Crystal	Case	Method	Remark	Result
substrate-free Hf0.5Zr0.5O2 film with a thickness of 8 cation layers, cut parallel to the (101) plane of the polar Pca21 crystal	polarization along c, alternating Hf and Zr planes, 1 F⁻ adsorbed on the positive surface and as many O replaced by F on the negative surface per 37 Å² cell	HSE06 on r²SCAN+rVV10 geometries	not checked against measurements; the k-mesh can miss a band edge	ionisation potential at the positive polar surface 7.63 eV; ionization potential (IP) of the negative polar face 8.11 eV; E_ea (positively polarised face) 2.44 eV; electron affinity (EA) on the face with negative polarisation charge 2.92 eV; calculated electronic band gap (counting any surface states) 5.19 eV
t-HfO2 (001) slab in vacuum (P42/nmc, 6 cation layers)	indexing cell 3.6 × 3.6 × 5.2 Å, biaxial strain: +3%, adsorbates: none, symmetry: constrained	HSE06 on r²SCAN+rVV10 geometries	not checked against measurements; keeps its phase only while its symmetry is held; the k-mesh can miss a band edge	mean IE of the two faces 8.01 eV; electron affinity E_vac − E_C (avg. of both sides) 2.92 eV; calculated electronic band gap (counting any surface states) 5.08 eV
t-ZrO2 (100) slab in vacuum (P42/nmc, 7 cation layers)	indices based on a 3.6 × 3.6 × 5.2 Å unit cell, bare surfaces	r²SCAN+rVV10	the same calculation in HSE06 missed its lab check; the k-mesh can miss a band edge	average bulk-referenced IP of the two surfaces 6.13 eV